Task: estimate the r2SCAN+rVV10 with HSE06 band edges result for a missing bismuth atom in tetradymite (Bi₂Te₂S) in R3̄m, no. 166.
Answer: transition level above valence band (+3/+1) 0.01 eV, transition level below conduction band (+3/+1) 0.77 eV, transition level above valence band (+1/-3) 0.41 eV and transition level below conduction band (+1/-3) 0.37 eV

Q: What does r²SCAN give for the (101) surface of AgCuGa2Se4 in I-4 (ending in Se over Ga, Se and Ga and, on the other side, ending in Cu over Se)?
A: The mean surface energy is 0.38 J/m² and the mean tensile surface stress averaged over directions is 0.0 N/m.

Task: estimate the r2SCAN with HSE06 band edges result for a europium atom occupying a zinc lattice site in beta-Zn₂P₂O₇ in C2/m, no. 12.
Answer: zero phonon line (hole capture at charge 0) 3.36 eV, relaxation energy (hole capture at charge 0) 0.76 eV, mean phonon energy (hole capture at charge 0) 76 meV, lower bound on the Huang Rhys factor (hole capture at charge 0) 10.0, classical barrier to nonradiative capture (hole capture at charge 0) 2.24 eV and emission peak if radiative (hole capture at charge 0) 2.60 eV

Q: What does r²SCAN give for a neutral missing calcium atom in distorted perovskite CaHfS₃ (Ca-rich growth conditions)?
A: The formation energy is 7.34 eV.

Task: estimate the r2SCAN with HSE06 band edges result for K on Ba's site in BaSr3O4 in Cmmm (remark: further charges may be stable).
Answer: zero phonon line (electron capture at charge 0) 3.52 eV, relaxation energy (electron capture at charge 0) 0.81 eV, mean phonon energy (electron capture at charge 0) 36 meV, lower bound on the Huang Rhys factor (electron capture at charge 0) 22.8, classical barrier to nonradiative capture (electron capture at charge 0) 2.24 eV and emission peak if radiative (electron capture at charge 0) 2.70 eV

Task: estimate the r2SCAN+rVV10 with HSE06 band edges result for the hydrogen interstitial in ordered Hg₀.₁₂₅Cd₀.₈₇₅Te in F4̄3m, no. 216 (at the chemical potential limit most favorable to the defect).
Answer: formation energy with Fermi level at valence band top (charge +1) 1.07 eV and formation energy with Fermi level at valence band top (charge -1) 3.25 eV

Task: estimate the r²SCAN result for the (10-1) surface of Nb15MoO40F in C2 (ending in O over Nb (out of NbO), O, O (out of NbO), Nb (out of NbO), O, O (out of NbO), O, Nb (out of NbO), O, O (out of NbO), O and Nb, from the bulk band edges).
Answer: ionization potential 6.63 eV

Q: What does HSE give for the (010) surface of C20H31N8O11V3Zn2 in P1 (ending in half a plane of H over N, from the bulk band edges)?
A: The electron affinity is 3.25 eV.

Q: What does r²SCAN give for CaCu5-type SrPt₅?
A: The formation energy is -0.60 eV/atom.

Task: estimate the r²SCAN result for a neutral missing cobalt atom in ScZr₆Co₂ in Immm, no. 71 (4j site at (0.5, 0, 0.12), Co-rich conditions).
Answer: unrelaxed formation energy 1.33 eV and change of net moment 0.0 μB

Q: What does r²SCAN give for a random alloy of MnAl0.75Ir0.25 in P4/mmm?
A: The mixing energy is -6.2 meV/atom, the interaction parameter is -0.066 eV per shared site, the net spin moment is 0.00 μB/atom, the density is 7.24 g/cm³ and the volume above Vegard's law is 2.4 %.

Q: What does r²SCAN give for NbAs(1 0 3) surface in I4₁md, no. 109 (Nb termination above NbAs and, on the other side, As termination above NbAs)?
A: The mean surface energy is 1.96 J/m² and the mean tensile surface stress averaged over directions is -0.8 N/m.

Task: estimate the r2SCAN+rVV10 with HSE06 band edges result for a sulfur atom occupying a nitrogen lattice site in C₂H₉BKN in P2₁/c, no. 14.
Answer: zero phonon line (hole capture at charge 0) 2.56 eV and relaxation energy (hole capture at charge 0) 3.09 eV

Task: estimate the r²SCAN result for dilute-limit Si incorporation in CrB-type MnB (remark: it replaces B).
Answer: heat of solution at saturation 1.58 eV and change of volume 8.6 Å³ per solute atom

Task: estimate the r2SCAN+rVV10 with HSE06 band edges result for Eu on Hg's site in MgHgCd2S4 in I-42m.
Answer: zero phonon line (electron capture at charge +1) 1.37 eV, relaxation energy (electron capture at charge +1) 0.23 eV, mean phonon energy (electron capture at charge +1) 34 meV, lower bound on the Huang Rhys factor (electron capture at charge +1) 6.9, classical barrier to nonradiative capture (electron capture at charge +1) 1.39 eV and emission peak if radiative (electron capture at charge +1) 1.13 eV

Q: What does r2SCAN with HSE06 band edges give for F vacancy in BaGaF5 in P212121 (site 4a at 0.12 0.65 0.17) (remark: further charges may be stable)?
A: The transition level above valence band (+1/-1) is 6.52 eV and the transition level below conduction band (+1/-1) is 2.02 eV.

Q: What does r2SCAN with HSE06 band edges give for a silicon-on-phosphorus antisite in BaSi₇P₁₀ in P1, no. 1 (site at 0.92 0.64 0.17, multiplicity 1, Wyckoff letter a) (remark: further charges may be stable)?
A: The zero phonon line (hole capture at charge -1) is 0.84 eV, the relaxation energy (hole capture at charge -1) is 0.27 eV, the mean phonon energy (hole capture at charge -1) is 29 meV, the lower bound on the Huang Rhys factor (hole capture at charge -1) is 9.4, the classical barrier to nonradiative capture (hole capture at charge -1) is 0.30 eV and the emission peak if radiative (hole capture at charge -1) is 0.57 eV.

Task: estimate the r²SCAN result for one manganese and one silicon atom with their lattice sites swapped in Mn₃Fe₈Si₅ in Pm3̄m, no. 221 (charge: 0).
Answer: energy to exchange two nearby atoms -0.01 eV

Q: What does r2SCAN with HSE06 band edges give for a missing germanium atom in Ca₃Ge₂As₄ in P2₁/c, no. 14 (Wyckoff position 4e at (0.21, 0.63, 0.03)) (remark: further charges may be stable)?
A: The transition level above valence band (+2/0) is 0.38 eV, the transition level below conduction band (+2/0) is 0.84 eV, the transition level above valence band (0/-3) is 0.88 eV, the transition level below conduction band (0/-3) is 0.34 eV, the transition level above valence band (-3/-4) is 1.08 eV and the transition level below conduction band (-3/-4) is 0.14 eV.

Q: What does HSE give for the zirconium–zirconium complex (Zr_Hf–Zr_Hf) in baddeleyite-type HfO₂?
A: The binding energy (positive if they attract) (Fermi level at the host's own trapped hole's level) is 0.00 eV, the binding energy (positive if they attract) (Fermi level at mid-gap) is 0.00 eV, the binding energy (positive if they attract) (Fermi level at the conduction band's bottom) is 0.00 eV and the binding energy (positive if they attract) (between neutral defects) is 0.00 eV.

Q: What does r2SCAN+rVV10 with HSE06 band edges give for a copper-on-niobium antisite in KCu₂NbSe₄ in Ama2, no. 40?
A: The transition level above valence band (-2/-3) is 2.03 eV and the transition level below conduction band (-2/-3) is 0.18 eV.

Q: What does r²SCAN give for EuPt₄In(1 1 0) surface in F4̄3m, no. 216 (2 Pt termination above EuPt₂In)?
A: The work function is 4.35 eV.

Task: estimate the r2SCAN+rVV10 result for Zn(NO₃)₂·2H₂O in P2₁/c, no. 14.
Answer: layer electron affinity 3.69 eV, layer thickness between outermost nuclei 4.93 Å, layer spacing in the crystal 5.57 Å and shortest contact between layers 1.85 Å

Q: What does r2SCAN with HSE06 band edges give for a missing tungsten atom in Tb₃WO₆(BO₃) in P6₃, no. 173 (remark: further charges may be stable)?
A: The unpaired electrons (charge +4) is 0.00, the unpaired electrons (charge +3) is 1, the unpaired electrons (charge 0) is 2, the unpaired electrons (charge -1) is 1, the unpaired electrons (charge -2) is 0.00 and the unpaired electrons (charge -4) is 0.00.